According to r2SCAN on HSE06 geometries, a vanadium-for-Ga substitution in zinc-blende gallium(III) arsenide in No. 216 (charge 0, spin 1, about Td symmetry, nucleus: As with 3 Ga at 2.45 to 2.46 Å and 1 V at 2.47 Å, 2.47 Å from the atom with the most spin, mean of 4 alike) (remark: the isotropic part lacks core polarization; in a test radical the isotropic part was over 25% off the all-electron value) has a Fermi contact hyperfine constant of ⁷⁵As of -47.0 MHz and a b(⁷⁵As) (anisotropic hf term, A∥ = a + 2b) of -8.15 MHz.